DFT results

the gas-phase dissociation GaCl3(PMe3) → GaCl3 + PMe3; PBE0-D3(BJ)//ωB97X-D3(BJ) (remark: not checked against measurements); BDE at 0 K: 1.65 eV
reaction SiCl2I(g) → SiClI(g) + Cl(g); B2GP-PLYP-D3(BJ)//ωB97X-D3(BJ) (remark: not checked against measurements); BDE at 0 K: 2.91 eV
the gas-phase dissociation PtBr3 → PtBr2 + Br; B2GP-PLYP-D3(BJ)//ωB97X-D3(BJ) (remark: not checked against measurements); BDE at 0 K: 1.72 eV
loss of one Ru atom from Ru(C6H6) to give C6H6 in the gas phase; B2GP-PLYP-D3(BJ)//ωB97X-D3(BJ) (remark: not checked against measurements; an atom's spin-orbit lowering may be too small); BDE at 0 K: 2.09 eV
gas-phase dissociation SnCl2(NMe3) → SnCl2 + NMe3; ωB97M-V//ωB97X-D3(BJ) (remark: not checked against measurements); BDE at 0 K: 1.16 eV
reaction CoF2(g) → CoF(g) + F(g); r²SCAN-D4//ωB97X-D3(BJ) (remark: not checked against measurements; a ground state's spin is unsure); BDE at 0 K: 5.32 eV
the gas-phase dissociation IrF(CO)2 → Ir(CO)2 + F; CCSD(T)//ωB97X-D3(BJ) (remark: not checked against measurements); BDE at 0 K: 4.73 eV
reaction SeOF3(g) → SeF3(g) + O(g); PBE0-D3(BJ)//ωB97X-D3(BJ) (remark: not checked against measurements); BDE at 0 K: 2.66 eV
the gas-phase dissociation Mo(NtBu)F → Mo(NtBu) + F; B2GP-PLYP-D3(BJ)//ωB97X-D3(BJ) (remark: not checked against measurements; a ground state's spin is unsure; spin-contaminated); BDE at 0 K: 6.24 eV
gas-phase dissociation PCl2(SMe) → PCl(SMe) + Cl; ωB97M-V//ωB97X-D3(BJ) (remark: not checked against measurements); BDE at 0 K: 3.37 eV
the gas-phase dissociation Se(tBu)Cl → Se(tBu) + Cl; CCSD(T)//ωB97X-D3(BJ) (remark: not checked against measurements); BDE at 0 K: 2.71 eV
the gas-phase dissociation Mo(CO)(CNMe) → Mo(CNMe) + CO, CNMe: methyl isocyanide; ωB97M-V//ωB97X-D3(BJ) (remark: not checked against measurements; a ground state's spin is unsure); BDE at 0 K: 1.36 eV
the gas-phase dissociation Zn(OH)(acac) → Zn(acac) + OH, acac: acetylacetonato; B2GP-PLYP-D3(BJ)//ωB97X-D3(BJ) (remark: not checked against measurements); BDE at 0 K: 4.19 eV
the gas-phase dissociation TaCl(OH) → TaCl + OH; B2GP-PLYP-D3(BJ)//ωB97X-D3(BJ) (remark: not checked against measurements; includes a large, rough spin-orbit shift; a ground state's spin is unsure; spin-contaminated); BDE at 0 K: 5.68 eV
the gas-phase dissociation Sn(OH)(dmap) → Sn(dmap) + OH, dmap: 1-dimethylamino-2-propoxo; PBE0-D3(BJ)//ωB97X-D3(BJ) (remark: not checked against measurements); BDE at 0 K: 3.98 eV
gas-phase dissociation Hacac → CH3C(OH)CHCO + CH3, parent molecule: acetylacetone (enol); PBE0-D3(BJ)//ωB97X-D3(BJ) (remark: not checked against measurements); BDE at 0 K: 3.75 eV
the gas-phase dissociation InH2(NH3) → InH2 + NH3; PBE0-D3(BJ)//ωB97X-D3(BJ) (remark: not checked against measurements); BDE at 0 K: 0.59 eV
the gas-phase dissociation Rh(CO)(PH3) → Rh(PH3) + CO; r²SCAN-D4//ωB97X-D3(BJ) (remark: not checked against measurements); BDE at 0 K: 2.03 eV
the gas-phase dissociation Al(iPr)Cl → AlCl + iPr; B2GP-PLYP-D3(BJ)//ωB97X-D3(BJ) (remark: not checked against measurements); BDE at 0 K: 1.06 eV
reaction WOCl4(g) → WOCl3(g) + Cl(g); CCSD(T)//ωB97X-D3(BJ) (remark: not checked against measurements; some of this molecule's thresholds have a large triples correction); BDE at 0 K: 2.87 eV
gas-phase dissociation GeMe(OMe)2 → Ge(OMe)2 + CH3; B2GP-PLYP-D3(BJ)//ωB97X-D3(BJ) (remark: not checked against measurements); BDE at 0 K: 0.92 eV
gas-phase dissociation Mo(MeCp)(CO)2 → Mo(CO)2 + MeCp; ωB97M-V//ωB97X-D3(BJ) (remark: not checked against measurements; a ground state's spin is unsure); BDE at 0 K: 4.45 eV
reaction InCl3(g) → InCl2(g) + Cl(g); ωB97M-V//ωB97X-D3(BJ) (remark: not checked against measurements); BDE at 0 K: 3.69 eV
reaction GaOCl(g) → GaCl(g) + O(g); ωB97M-V//ωB97X-D3(BJ) (remark: not checked against measurements); BDE at 0 K: 2.89 eV